First-principles data

[DD-RSH-CAM with spin-orbit coupling] La5AlSi2O13 in Pm: calculated E_g^dir − E_g (DD-RSH-CAM) = 0.00 eV
[DD-RSH-CAM with spin-orbit coupling] AgGaTeSe in I2_12_12_1: calculated E_g^dir − E_g (DD-RSH-CAM) = 0.00 eV
[DD-RSH-CAM with spin-orbit coupling] Cu2GaAlTe4 in I-4: calculated E_g^dir − E_g (DD-RSH-CAM) = 0.16 eV
[DD-RSH-CAM with spin-orbit coupling] CuInSeS in I2_12_12_1: calculated E_g^dir − E_g (DD-RSH-CAM) = 0.00 eV